formula, system, method, remark, result
thermal ALD of CoAl on Al/Co-terminated CoAl(110) using Co(CO)₃(NO) and then Al(CH₃)₃, "doses: 10 Pa for 2 s then 100 Pa for 10 s, with 5 s purges", a mean-field microkinetic model on optB88-vdW//rev-vdW-DF2 (worse than guessing on published processes), "this model missed its lab check; growth from the precursor alone may be false; the model has no sink for the precursor's carbon, so any that stays limits growth; saturation is unsure, as dense layers rebuild the surface; no growth of CoAl, with solid C favoured; that may be false, as this functional puts deposition too far uphill; not yet steady", net Al growth per cycle (100 °C) 0.00 atoms/nm²; net Co growth per cycle (100 °C) 0.0072 atoms/nm²; net Al growth per cycle (400 °C) 0.097 atoms/nm²; net Co growth per cycle (400 °C) 0.094 atoms/nm²
"thermal ALD of RuAl on Al-terminated RuAl(100) from Ru(dmbd)(CO)3, then Al(C2H5)3", "doses: 10 Pa for 2 s then 100 Pa for 10 s, with 5 s purges, dmbd: 2,3-dimethylbutadiene", a mean-field microkinetic model on rev-vdW-DF2 (worse than guessing on published processes), "this model missed its lab check; growth from the precursor alone may be false; the model has no sink for the precursor's carbon, so any that stays limits growth; the cycles deposit an excess of the co-reactant's metal, with solid Al2O3 favoured; the co-reactant alone keeps depositing its own metal", net Al growth per cycle (300 °C) 40 atoms/nm²; net Ru growth per cycle (300 °C) 0.00 atoms/nm²
"thermal ALD recipe for NiAl on NiAl(110) (Al/Ni termination, pulse 1: Ni(iPr-dad)2, pulse 2: Al(CH₃)₂Cl, pulse 3: H₂)", "doses: 10 Pa for 2 s then 100 Pa for 10 s then 100 Pa for 10 s, with 5 s purges, iPr-dad: 1,4-diisopropyl-1,4-diazabutadiene", a mean-field microkinetic model on rev-vdW-DF2 (worse than guessing on published processes), "this model missed its lab check; the model has no sink for the precursor's carbon, so any that stays limits growth; self-limited growth, off the film's composition, with solid C favoured", net Al growth per cycle (400 °C) 1.5 atoms/nm²; net Ni growth per cycle (400 °C) 0.47 atoms/nm²
"thermal ALD of CuAl2 on Al-terminated θ-CuAl2(001) from [CuI]3, then AlCl3, then H2", "doses: 10 Pa for 2 s then 100 Pa for 10 s then 100 Pa for 10 s, with 5 s purges", a mean-field microkinetic model on r²SCAN+rVV10//rev-vdW-DF2 (worse than guessing on published processes), "this model missed its lab check; growth from the precursor alone may be false; saturation is unsure, as dense layers rebuild the surface; unlimited, CVD-like growth from an endless supply of gas, off the film's composition", net Al growth per cycle (300 °C) 0.00 atoms/nm²; net Cu growth per cycle (300 °C) 4.3 atoms/nm²; net Al growth per cycle (400 °C) 0.00 atoms/nm²; net Cu growth per cycle (400 °C) 110 atoms/nm²
"thermal ALD of Al3Ti on Al-terminated Al3Ti(110) from Ti(CH3)2Cp2, then AlH(CH3)2", "doses: 10 Pa for 2 s then 100 Pa for 10 s, with 5 s purges", a mean-field microkinetic model on RPBE//rev-vdW-DF2 (worse than guessing on published processes), "this model missed its lab check; the model has no sink for the precursor's carbon, so any that stays limits growth; the cycles deposit an excess of the co-reactant's metal, with solid Al4C3 favoured; the co-reactant alone keeps depositing its own metal", net Al growth per cycle (200 °C) 11000 atoms/nm²; net Ti growth per cycle (200 °C) 0.00 atoms/nm²
"thermal ALD of RhAl on Al/Rh-terminated RhAl(110) from Rh(acac)(CO)2, then Al(N(CH3)2)3, then H2", "doses: 10 Pa for 2 s then 100 Pa for 10 s then 100 Pa for 10 s, with 5 s purges, acac: acetylacetonate", a mean-field microkinetic model on r²SCAN+rVV10//rev-vdW-DF2 (worse than guessing on published processes), "this model missed its lab check; the model has no sink for the precursor's carbon, so any that stays limits growth; saturation is unsure, as dense layers rebuild the surface; no growth of RhAl, with solid C favoured; that may be false, as this functional puts deposition too far uphill; not yet steady", net Al growth per cycle (100 °C) 0.00 atoms/nm²; net Rh growth per cycle (100 °C) 0.016 atoms/nm²